According to HSE06 ΔSCF on r²SCAN+rVV10 geometries, a C atom (bonded to 3 H and C; one of 2 alike) of intact adsorbed iPrOH on a-Al$_{2}$O$_{3}$ (7.2 F/nm²) (surface coverage 0.90 nm⁻²) (remark: not checked against measurements; one small patch, and a learned potential made the glass; the surface is metastable, as it has a lower form) has a C 1s core-level shift (CLS) relative to C bonded to 3 H and C in gas-phase iPrOH, averaged over 2 such atoms of 0.89 eV.